Calculated properties

According to LDA (VWN), InGa3Sb4 (space group P-43m) (remark: doubtful: it includes the strain energy of another functional's geometry) has an energy relative to the composition-weighted average of InSb and GaSb in their F-43m forms of 13.08 meV/atom.

According to LDA (VWN), CuAu-ordered InGaSb2 (space group P-4m2) (remark: doubtful: it includes the strain energy of another functional's geometry) has an energy relative to the composition-weighted average of InSb and GaSb in their F-43m forms of 15.10 meV/atom.